Computed values

According to DFT-r2SCAN, a disordered solid solution of BaMoxW1−xO4 (x = 0.5) in I4_1/a, #88 has an average Mo–O bond length of 1.77 Å and an average W–O bond length of 1.78 Å.
At the r²SCAN on a learned potential's paths level, Ni migration by the vacancy mechanism in Ni20Zn3B6 in Fm-3m (path: the easiest) shows an activation energy for migration of 1.10 eV.